Calculations on a Fe atom occupying a Si lattice site in β-silicon nitride (charge -1, spin 5/2, about Cs symmetry, nucleus: N with 2 Si at 1.68 Å and 1 Fe at 1.90 Å, 1.9 Å from the atom with the most spin) with r2SCAN on HSE06 geometries yield a CQ(¹⁴N) of -1.22 MHz and a Voronoi atomic spin population ρ of 0.199 electrons.

With r2SCAN on HSE06 geometries, we obtain for a C atom occupying a N lattice site paired with an Al vacancy in wurtzite aluminum nitride (charge -1, spin 1/2, about Cs symmetry, nucleus: N with 3 Al at 1.80 to 1.83 Å, 3.44 Å from the atom with the most spin, mean of 2 alike) (remark: this charge is never the stable one) a CQ(¹⁴N) of 0.87 MHz and a Voronoi atomic spin population ρ of 0.075 electrons.

Calculations on a vacancy of O next to interstitial H in Si2N2O [Cmc21] (charge -2, spin 1/2, about C1 symmetry, nucleus: N with 3 Si at 1.68 to 1.89 Å, 1.89 Å from the atom with the most spin) with r2SCAN on HSE06 geometries yield a CQ(¹⁴N) of -1.93 MHz and a Voronoi atomic spin population ρ of 0.050 electrons.

Calculations on a F atom occupying a N lattice site paired with a Ga vacancy in wurtzite gallium(III) nitride (charge 0, spin 1/2, about C1 symmetry, nucleus: N with 3 Ga at 1.92 to 1.93 Å, with the most spin) with r2SCAN on HSE06 geometries yield a CQ(¹⁴N) of 3.60 MHz and a Voronoi atomic spin population ρ of 0.779 electrons.